DFT results

InPdMg3, slab cut parallel to the (001) plane, about 9 Å thick (on the ordered crystal's own axes), with Tl for the outermost In by TM (remark: doubtful) -> work function 3.9 eV
zinc silicate(101) slab in #121, 4.0 Å film by HSE12 -> calculated band gap 5.0 eV; vs observed: bulk Zn2SiO4 (willemite, R-3): band gap = 5.4 eV
aluminum antimonide in #205, Cd on the Al site, 1 in 16 by LDA -> substitution energy 0.4 eV
Ta3B2 in #127, S on the B site, 1 in 12 by PBEsol -> substitution energy 0.6 eV